| Crystal | Case | Theory | Shortest O-H···O hydrogen bond length, from surface H to acceptor O [Å] | Largest Δr(O–H) upon adsorption [Å] | Largest adsorption-induced change in O-O bond length [Å] |
|---|---|---|---|---|---|
| H2O2 adsorbed on the α-quartz SiO2 (0001) surface (9.7 geminal silanols nm⁻²) | non-dissociative adsorption, θ = 0.70 nm⁻² | r2SCAN+rVV10 | 1.67 | 0.025 | 0.002 |